Calculated properties

Formula  System  Functional  Remark  Result
C2H4 + bare rutile TiO2(110) system  non-dissociative adsorption, θ = 0.87 nm⁻²  HSE06-D3//r2SCAN+rVV10  depends on the slab's thickness  adsorption energy, defined as E(adsorbate/surface) − E(surface) − E(free adsorbate) -0.69 eV
Ga migration in bulk fcc Ir  -  RPBE  the same calculation in r2SCAN missed its lab check  relative energy of substitutional Ga, referenced to the most stable Ga state there 0.00 eV; relative energy of the substitutional Ga–vacancy pair on Ir sites, referenced to the most stable Ga state there 1.43 eV